{"compound": "Na2PtBr4", "space_group": "I4/m", "method": "DFT-r2SCAN", "field gradient Vzz at Br [10²¹ V/m²]": 38.14, "asymmetry η of the gradient at Br": 0.03, "quadrupole resonance frequency of ⁷⁹Br [MHz]": 142.4, "quadrupole coupling of ⁷⁹Br [MHz]": 284.7}